DFT results

- Pca2_1 HfO2 (010) slab in vacuum (6 cation layers), top and bottom surfaces each with 4 adsorbed H2O per 26 Å² cell, polar direction c: PBEsol on r2SCAN+rVV10 geometries (remark: not checked against measurements) total energy referenced to the bulk monoclinic (P21/c) crystal and isolated H2O molecules at T = 0 K -242.8 meV per cation, energy of the parent bulk crystal relative to the bulk monoclinic (P21/c) phase 60.0 meV per cation
- gas-phase dissociative ionization e⁻ + AlH3(NMe3) → AlH2(NMe3)⁺ + H + 2 e⁻: r2SCAN-D4//ωB97X-D3(BJ) (remark: not checked against measurements) thermodynamic energy threshold E_thr at 0 K 8.96 eV
- gaseous MoCp(OH)2, name: (cyclopentadienyl)dihydroxomolybdenum: r2SCAN-D4//ωB97X-D3(BJ) (remark: a ground state's spin is unsure) electronic energy of the quartet relative to the doublet -0.07 eV
- amorphous In-Ga-Zn oxide (In:Ga:Zn = 2:3:1), 11 O atoms (those within 4 Å of the defect) at an O vacancy (charge +2; the missing O was bonded to 1 In, 1 Ga and 1 Zn; nearest metals In at 2.8 Å, Zn at 2.9 Å, Ga at 3.1 Å, In at 3.3 Å and Ga at 3.5 Å): DFT (r2SCAN) (remark: not checked against measurements; a learned potential made the glass; includes a lasting rearrangement of the glass; without the cell's charged background, about 0.2 eV higher per unit of positive charge) average defect-induced change in the initial-state O 1s binding energy of the same atoms 0.21 eV
- MoNF3* dissociation to MoF3* and N* on β-Mo2N(001) (Mo/N termination): harmonic transition-state theory on r2SCAN+rVV10//rev-vdW-DF2 (remark: the same calculation in rev-vdW-DF2 missed its lab check on barriers) log10 kf(200 °C) in s⁻¹ -8.2, log10 kf(300 °C) in s⁻¹ -4.4, log10 kf(400 °C) in s⁻¹ -1.6, log₁₀(k_−1/s⁻¹), reverse step, per site with θ = 1 for each reacting adsorbate, T = 300 °C 0.4
- Ir(111) with a quarter monolayer of O adsorbed at fcc hollows in a (2×2) pattern, Cl atom (bonded to Ir of the surface) of reacted PCl3 (split into Cl2P (on Ir and O) and Cl (on Ir)), surface coverage 0.98 nm⁻²: PBEsol ΔSCF on r2SCAN+rVV10 geometries (remark: its lab check passed, but had no case like this; other products may be lower) binding energy of the Cl 2p3/2 photoemission line (zero at the Fermi level, calibrated using one measured line) 197.07 eV
- amorphous form of InGaZnO4, Zn atom (neighbours O at 1.94, 1.94, 1.95 and 1.98 Å; nearest metal Zn at 3.03 Å; 2.07 Å from the defect) at an O vacancy (charge +2; the missing O was bonded to 1 In, 1 Ga and 1 Zn; nearest metals In at 1.7 Å, Zn at 2.1 Å, Zn at 3.0 Å, Ga at 3.1 Å and Ga at 3.4 Å): LAK on r2SCAN geometries (remark: such values missed their lab check; a learned potential made the glass; includes a lasting rearrangement of the glass) nuclear quadrupole coupling constant C_Q of ⁶⁷Zn -11.2 MHz, EFG tensor asymmetry 0.66
- platinum (Pt) (space group Fm-3m), free-standing [111] nanowire (d = 0.44 nm), 7-atom repeat unit, axial transport at 300 K: DFT-PBEsol (remark: not checked against measurements) G_ball 2.20 G₀, Sharvin conductance per unit area 1.10 ×10¹⁵ S/m², ballistic conductance per unit area relative to bulk 0.522, conductivity relative to bulk at the same constant relaxation time 0.368, majority-spin ballistic conductance fraction G_maj/(G_maj + G_min) 68 %
- CCHCHCHC adsorbed on Si-terminated ZrSi2(021) (axes c < a < b): rev-vdW-DF2 (remark: this method missed its lab check) formation energy relative to CH4(g) and H2(g) 6.15 eV
- titanium disilicide (TiSi2) (space group Fddd), freestanding (001) thin film (t = 1.7 nm), a < b < c setting, 8 atomic planes, 300 K, I ∥ [100]: PBEsol on rescaled r2SCAN geometries (remark: not checked against measurements) Sharvin conductance per width GSh/W at a Fermi-level offset of -0.2 eV 11.5 G₀/nm, Sharvin conductance per width GSh/W at a Fermi-level offset of -0.1 eV 11.5 G₀/nm, Sharvin conductance per width GSh/W at a Fermi-level offset of +0.1 eV 12.3 G₀/nm, Sharvin conductance per width GSh/W at a Fermi-level offset of +0.2 eV 13.9 G₀/nm
- (101)-oriented α-cristobalite SiO2 with a starting surface fluorine density of 4.9 atoms/nm² and HF then adsorbed to 2.5 molecules/nm², reaction HF(g) → HF(surface, split or whole), periodic surface cell, 1.63 nm² in area: RPBE//r2SCAN+rVV10 (remark: not checked against measurements; a rebuilt layer, which a real surface needn't reach) mean ΔE_rxn from zero up to this coverage -0.11 eV, avg. reaction energy, initial coverage 1.2 nm⁻², final coverage as stated -0.06 eV
- otherwise hydrogen-terminated germanium (001)-2×1 surface in which the first atom shares its dimer with one boron atom, reaction Cl* + H* → HCl(g) (recombinative desorption) at neighbouring atoms of two dimers in one row (Ge-Cl and Ge-H), B not H-terminated, 2.56 nm² slab cell: r2SCAN+rVV10 difference in zero-point energy between the separated products and the reactant state (products minus reactant) -0.06 eV
- the gas-phase ion-pair formation e⁻ + SnOF → SnO⁺ + F⁻ + e⁻: PBE0-D3(BJ)//ωB97X-D3(BJ) (remark: not checked against measurements) thermodynamic energy threshold E_thr at 0 K 9.28 eV
- reaction Rh(acac)(cod)* + O* → Rh(cod)* + CH3C(O)2CHC(CH3)O* on Rh(111), acac: acetylacetonate, cod: 1,5-cyclooctadiene: RPBE//rev-vdW-DF2 (remark: the saddle is only one stage's, and another may be higher; DFT didn't follow the whole path) activation energy relative to the separately adsorbed reactants 1.15 eV
- MgO (space group Fm-3m), S on O's site, in its lowest form at each charge: hybrid DFT (HSE06) (remark: the supercell may bias an open shell's anisotropy; not checked against measurements) CTL (+1/0) referenced to the valence band edge, cell volume changed hydrostatically by -1.5% 0.620 eV, CTL (+1/0) referenced to the valence band edge, cell volume changed hydrostatically by +1.5% 0.598 eV, defect level (+1/0) above Ev with -2% biaxial strain in the (001) plane, in the energetically preferred orientation 0.583 eV, ε(+1/0) − E_VBM for the lowest-energy orientation under [110] uniaxial stress at -1% strain 0.634 eV, ε(+1/0) − E_VBM for the lowest-energy orientation under [110] uniaxial stress at +1% strain 0.606 eV
- ZrCl4 adsorbed on hydroxylated bixbyite Y2O3(111), with 3.1 bridging OH per nm², coverage 0.52 per nm², reacted: split into ZrCl3 (on O and Y) and Cl (on Y), 1 Zr-Cl bond opened: RPBE-D3//r2SCAN+rVV10 (remark: not checked against measurements; other products may be lower) E_ads for reactive adsorption from the gas phase (negative if exothermic) -4.27 eV
- molecule of O2 occupying an interstice in an amorphous oxide of In and Zn in the atomic ratio 1:1, at a site beside a void where it rests at charge -1 as a superoxide ion, with O bonded to Zn at 1.99 Å, Zn at 2.09 Å, and O bonded to Zn at 2.32 Å, In at 2.41 Å: hybrid DFT (HSE06) (remark: a learned potential made the glass; not checked against measurements, and a related check on crystals missed; one site in one model; includes a lasting rearrangement of the glass) (1−/2−) thermodynamic transition level below the conduction band edge 0.83 eV
- disilicon dinitride oxide (Si2N2O) (space group Cmc21), V(Si)–F(O), charge -1, spin 1, about C1 symmetry, nucleus: Si with 1 O at 1.63 Å and 3 N at 1.69 to 1.74 Å, 1.69 Å from the atom with the most spin: PBEsol on HSE06 geometries (remark: the isotropic part lacks core polarization) isotropic HFCC of ²⁹Si 11.1 MHz, axial component b of the ²⁹Si hyperfine tensor (A∥ = a + 2b) -1.09 MHz
- reaction Al(C2H5)2(EtCp)* → Al(C2H5)(EtCp)* + C2H5* on Al/Co-terminated CoAl(110): RPBE//rev-vdW-DF2 forward barrier Ea,fwd, referenced to the adsorbed reactant 0.04 eV, transition-state energy referenced to the vapor-phase reactant -0.53 eV
- N(CH3)2 overlayer on ScSi(010) (mixed Sc/Si termination, c < a < b), slab area 1.16 × 10⁻¹⁴ cm² per cell: rev-vdW-DF2 (remark: the program warned about an electronic state) work function of the adsorbate-covered surface at 4.3 per nm² 3.31 eV, average net Bader charge on each adsorbate at 4.3 nm^-2 -0.66 e, work function of the adsorbate-covered surface at 6.0 per nm² 3.33 eV, average net Bader charge on each adsorbate at 6.0 nm^-2 -0.65 e
- gas-phase reaction CH3N(CH3)CH2CHNCH3 → CH3N(CH3)CH2CHN + CH3: a collision-limit estimate on PBE0-D3(BJ) with Lindemann falloff (remark: not checked against measurements) log₁₀ kub (s⁻¹), upper bound at T = 300 °C and p(N2) = 100 Pa -8.9
- an isolated pair of neutral Ti and Ge atoms, lowest electronic state found, classical scattering by the repulsive part of the potential, Ge striking Ti at rest, by laboratory energy: scalar-relativistic r2SCAN (remark: not checked against measurements) cross-section for nuclear stopping at an energy of 252 eV 446 eV Å², cross-section for nuclear stopping at an energy of 755 eV 804 eV Å², cross-section for nuclear stopping at an energy of 2517 eV 1340 eV Å², cross-section for nuclear stopping at an energy of 7552 eV 2050 eV Å²
- gas-phase dissociative ionization e⁻ + PHEt → PEt⁺ + H + 2 e⁻: r2SCAN-D4//ωB97X-D3(BJ) (remark: not checked against measurements) thermodynamic energy threshold E_thr at 0 K 11.25 eV
- AlH3(N(CH3)3) adsorbed on Al/Ni-terminated NiAl(110) precovered with 8.5 CO per nm², slab area 0.94 × 10⁻¹⁴ cm² per cell: rev-vdW-DF2 closest Al(ads)–Ni(surf) contact 2.46 Å, shortest aluminum-aluminum bond from adsorbate to surface 2.75 Å, closest H(ads)–Al(surf) contact 1.88 Å, closest H(ads)–Ni(surf) contact 1.63 Å, internal Al-N bond length of the adsorbate 2.04 Å, maximum C-N bond length within the adsorbate 1.50 Å
- MoO2F* on O-precovered Mo(110), 10.7 O nm⁻², slab area 1.12 × 10⁻¹⁴ cm² per cell: optB88-vdW//rev-vdW-DF2 (remark: the same calculation in rev-vdW-DF2 missed its lab check on clean surfaces; the layer rearranges into a higher form than its reference, and a lower one may exist; the layer has a lower arrangement that the search missed) surface binding energy of the adsorbate, Eb (negative if bound) -3.93 eV, change in adsorption energy relative to the clean surface (positive = weaker binding) 1.35 eV
- dysprosium sesquioxide (Dy2O3) (space group Ia-3), point defect Zr(Dy), site 8a, first coordination shell 6 × O, average site–O distance 2.28 Å: DD-RSH-CAM nearest-neighbour Zr–O distance, charge state +1 2.11 Å, displacement of Zr from the lattice site in charge state +1 0.00 Å, nearest-neighbour Zr–O distance, charge state 0 2.14 Å, displacement of Zr from the lattice site in charge state 0 0.17 Å, nearest-neighbour Zr–O distance, charge state -1 2.11 Å, displacement of Zr from the lattice site in charge state -1 0.31 Å
- β-Si3N4(0001) with 6.0 NH2 and 6.0 NH per nm², etch step (*N)2(*NH)Si(NH2) + H2O(g) → (*N)2Si(NH2)(OH)···*NH2 (H2O adding across the Si-N back bond (to *NH)), 1.50 nm² cell: r2SCAN+rVV10 q_Bader(Si, reacting atom) at the TS 3.21 e, q_Bader(N, reacting atom) at the TS -1.92 e, q_Bader(O, reacting atom) at the TS -1.36 e, q_Bader(H, reacting atom) at the TS 0.56 e
- dangling bond of Si3≡Si• type near the Si(001)/HfO2 interface, 0.6 Å into the Si from interface 1, the upper (001) face of Si against HfO2, total charge 0, reaction: Si-H → bare Si + H in a nearby bond: DFT (r2SCAN) (remark: one path at one site in one model; the products have a lower arrangement; only H's modes are counted; the same calculation in HSE06 missed its lab check) zero-point energy correction to the forward activation energy, with hydrogen -0.073 eV, zero-point energy contribution to the forward reaction barrier for deuterium -0.052 eV, zero-point contribution to the barrier of the back reaction with hydrogen -0.051 eV, zero-point energy correction to the reverse barrier for deuterium -0.036 eV, zero-point energy of the products minus that of the reactants, with hydrogen -0.022 eV, ZPE(final state) − ZPE(initial state), D isotope -0.016 eV
- H_i in a-In-Ga-Zn-O (In:Ga:Zn = 2:1:3): DD-PBE0 (remark: a learned potential made the glass; leaves out levels buried in the valence band) standard deviation among sites of the filled Kohn-Sham level of hydrogen, charge state -1 0.21 eV
- Ge-Ge bond-breaking attack of HF2⁻(aq) on the GeH2(OH)-GeH3 cluster model of germanium, explicit solvation by 3 extra waters, 1 molar etchant, direct channel, not via an adduct: r2SCAN-D4/SMD//B3LYP-D4 (remark: this method missed its lab check) G(reactant complex) − G(separated reactants) at 25 °C 17.3 kJ/mol, relative Gibbs energy ΔG of the intermediate (bond cleaved, incoming group bound to the central atom, 25 °C, separated reactants as zero) 110.9 kJ/mol, relative free energy of the second transition structure (H transfer) at 25 °C, with the sum of the isolated reactants set to zero 106.0 kJ/mol, relative free energy of the product complex (PC) at 25 °C, with the sum of the isolated reactants set to zero 3.1 kJ/mol
- the aqueous cleavage of the Si-O bond of C8H24O4Si4 (SMILES C[Si]1(C)O[Si](C)(C)O[Si:1](C)(C)[O:2][Si](C)(C)O1, between its mapped atoms) by OH⁻, 3 further explicit waters, etchant at 1 mol/L, associative path: LC-ωPBE-D3(BJ)/SMD//B3LYP-D4 (remark: this method missed its lab check) G(reactant complex) − G(separated reactants) at 25 °C 38.4 kJ/mol, free energy of the Si–O bond-forming transition state TS1 relative to the isolated reactants at 25 °C 81.6 kJ/mol, ΔG of the adduct intermediate with respect to the separate reactants at 25 °C 71.3 kJ/mol, ΔG(isolated reactants → transition state 2) for cleavage of the Si–O bond at 25 °C 95.4 kJ/mol, relative free energy of the product complex (PC) at 25 °C, with the sum of the isolated reactants set to zero 22.6 kJ/mol
- a stack of SiO2 on Si(110), interface 1: DFT (r2SCAN) (remark: one small model of the interface; the same calculation in HSE06 missed its lab check) VBO, Si relative to a-SiO2, Ev(Si) − Ev(a-SiO2) 2.95 eV, conduction band offset (CBO) of amorphous SiO2 relative to Si, positive if the amorphous SiO2 CBM is higher 2.66 eV